Calculated properties

Formula	Space group	System	Theory	Remark	Result
hexagonal Mg2Ni	-	-1% (11-20) biaxial strain	EAM (force field)	doubtful: it relaxed to a cell whose proportions differ from the given one's by over 8%	strain energy 0.930 meV/atom; avg. in-plane stress (+ = tension) -0.794 GPa
hexagonal Ge3La2Ni4Zn3	#191	+1.2% (0001) biaxial strain	SevenNet-0 (machine-learned potential)	-	strain energy 2.110 meV/atom; avg. in-plane stress (+ = tension) 1.625 GPa
w-BN	-	uniaxially strained by +3% along [0001], zero transverse strain	r²SCAN	-	strain energy 16.23 meV/atom; uniaxial stress (+ tensile, − compressive) 28.11 GPa
monoclinic SSeW	#8	uniaxially strained by +3% along [010], zero transverse strain	PET-OMAD-S+D3(BJ) (machine-learned potential)	-	strain energy 11.07 meV/atom; uniaxial stress (+ tensile, − compressive) 6.578 GPa
tetragonal Ge2HfO8Zr	#82	-0.8% (001) biaxial strain	MACE-MPA-0+D3(BJ) (machine-learned potential)	-	strain energy 1.821 meV/atom; avg. in-plane stress (+ = tension) -3.481 GPa
PbZnTe2	-	sheet, -0.5% biaxial strain in its plane	AM05	-	strain energy 0.056 meV/atom; average in-plane stress (tensile positive) -0.292 N/m
GaAl4As5	R3m	+1.2% uniaxial strain along [0001]	GFN1-xTB (tight binding)	-	strain energy 0.955 meV/atom; uniaxial stress (+ tensile, − compressive) 1.146 GPa
tetragonal NiO	#131	under uniaxial strain of -1% in the [100] direction	PBEsol	-	strain energy 0.770 meV/atom; uniaxial stress (+ tensile, − compressive) -2.342 GPa
orthorhombic Mo2Ta2W	#69	+3% (001) biaxial strain	EAM (force field)	-	strain energy 34.03 meV/atom; avg. in-plane stress (+ = tension) 10.41 GPa
trigonal ordered Ga0.5Al0.5P	#156	-2.4% (11-20) biaxial strain	SevenNet-l3i5 (machine-learned potential)	-	strain energy 11.96 meV/atom; avg. in-plane stress (+ = tension) -3.845 GPa
A15 V3Si	Pm-3n	+1% biaxial strain in the (001) plane	PBEsol	-	strain energy 1.006 meV/atom; avg. in-plane stress (+ = tension) 2.482 GPa
alpha-Si3N4	P31c	-0.75% biaxial strain in the (0001) plane	MACE-MPA-0 (machine-learned potential)	-	strain energy 1.770 meV/atom; avg. in-plane stress (+ = tension) -3.564 GPa
SnSi3	Fmm2	+2% uniaxial strain along [001]	PBEsol	-	strain energy 2.453 meV/atom; uniaxial stress (+ tensile, − compressive) 1.645 GPa
tetragonal Fe6PdPt	#123	applied [100]–[001] shear of +3.6%	EAM (force field)	-	strain energy 4.129 meV/atom; shear stress 3.000 GPa
monoclinic MoTi	#12	uniaxially strained by +2.25% along [001], zero transverse strain	EAM (force field)	-	strain energy 5.305 meV/atom; uniaxial stress (+ tensile, − compressive) 4.375 GPa
monoclinic C2SiZr	#8	under uniaxial strain of -2% in the [001] direction	PBE	-	strain energy 5.094 meV/atom; uniaxial stress (+ tensile, − compressive) -6.561 GPa